{"compound": "hexagonal WSi2(11-20) surface", "system": "3.1 Å thick layer", "method": "LDA", "remark": "doubtful: it includes the strain energy of another functional's geometry", "surface energy [J m⁻²]": 2.41}